First-principles data

1. monoclinic AlNi₄Ge₃ [Cm, No. 8]: DFT-r2SCAN electrons per atom (filled shells, Ni 3d) 8.9, band centre from the Fermi level (filled shells, Ni 3d) -2.35 eV, electrons per atom (filled shells, Al 3p) 2.2, band centre from the Fermi level (filled shells, Al 3p) -4.31 eV, electrons per atom (filled shells, Ge 4s) 1.5, band centre from the Fermi level (filled shells, Ge 4s) -9.23 eV